Computed values

At the r2SCAN+rVV10 level, Mo0.75W0.25S2 on MoTeSe shows an Eb of 17.60 meV/Å², an interlayer spacing of 3.442 Å and an interface dipole potential step of -0.004 eV.

At the r2SCAN+rVV10 level, a WSeTe/CdPSe₃ van der Waals heterostructure shows an Eb of 15.07 meV/Å², an interlayer spacing of 3.709 Å and an interface dipole potential step of 0.002 eV.